Calculated properties

1. gas-phase reaction Ru(dmbd)(CO)2 + Si(CH3)(OSiH3)3 → Ru(Si(OSiH3)3)(dmbd)(CH3)(CO)2, second reactant: a molecular model of a methyl; surface modeled: a low-k organosilicate; dmbd: 2,3-dimethylbutadiene: ωB97X-D3(BJ) q(Ru) (Hirshfeld, reactant 1) 0.30 e, length of the reacting Si–C bond in the second reactant 1.84 Å, Mayer bond order in reactant 2 of the Si–C bond involved in the reaction 1.22, Hirshfeld stockholder charge on the Si atom where the second reactant reacts 0.57 e